First-principles data

compound  space group  case  theory  remark  result
Ti5Mn4Ag  P4/mmm, #123  -  r²SCAN  -  calculated density 6.57 g/cm³; energy above the convex hull of competing phases 12 meV/atom; atomization energy per atom 4.02 eV atom⁻¹; density of states at the Fermi level 0.74 per eV per atom
Tm3Pd4Ge4(121) slab  Immm, #71  -  r²SCAN  on (121), S next to Tm, H to Pd and Tm  DFT-r2SCAN reaction barrier for H2S dissociation from the adsorbed molecular precursor 0.07 eV; E_TS(H2S dissociation, r²SCAN) -0.686 eV
ThRu3Si2(20-21) slab  P6/mmm, #191  -  r²SCAN  -  surface energy γ 1.91 J m⁻²
SnGe7(311) slab  P-43m, #215  -  r²SCAN  -  surface energy γ 0.99 J m⁻²
CaIr  R-3m, #166  -  r2SCAN+rVV10  -  volume 28.6 Å³/atom
Be2Ge2As3P  C2, #5  -  r2SCAN+rVV10  -  volume 19.0 Å³/atom
Cd2Pb2Sb3  C2/m, #12  -  r2SCAN+rVV10  -  bulk elastic modulus 41 GPa
Mg2Ga2SeS4  P3m1, #156  -  r2SCAN+rVV10  -  formation energy per atom -1.20 eV atom⁻¹
Cs2ZnSnTe4  I-42m, #121  -  an optimally tuned hybrid with spin-orbit coupling  -  computed electronic band gap 1.95 eV
orthorhombic perovskite ScCrO3(121) slab  -  -  band alignment (HSE06, as a correction to r2SCAN+U+rVV10)  -  ΔE_c relative to GaAs (HSE06, most stable surface) 1.11 eV; hole barrier height Φ_h from GaAs (HSE06, most stable facet) 1.79 eV; minimum band offset relative to GaAs (HSE06) 1.11 eV
V2C  Pbcn, #60  -  DFT-LDA  -  modulus of rigidity 133 GPa; elastic modulus 344 GPa
Ag2CdS2  P2_1/c, #14  -  HSE  -  computed direct band gap 1.00 eV
Mg2Cd2Te3Se  C2, #5  -  r2SCAN+rVV10  -  formation energy E_f of the most favorable swap defect between two different elements 0.00 eV
HgCd2S3  Cc, #9  Cu incorporated on the Cd sublattice  the study of a defect (r2SCAN+rVV10, along one configuration coordinate)  -  defect luminescence FWHM at 300 K 0.24 eV; Huang–Rhys parameter S of the defect center 8.7
β-As2Te3  R-3m  -  r2SCAN+D4  -  Wulff shape elongation 1; flatness of the Wulff polyhedron 1.59; Wulff area fraction of the main facet family 32 %; average surface energy of the equilibrium crystal shape 0.22 J m⁻²; formation energy at a particle size of 5 nm 0.067 eV atom⁻¹; sphericity of the Wulff shape 0.91
LaCu2Ga3  P6/mmm, #191  interstitial N  r²SCAN  -  single-atom nitrogen binding energy in the host -0.32 eV; volume occupied by a single inserted N atom 12.1 Å3; net spin moment change of the simulation cell after inserting one nitrogen atom 0.00 μB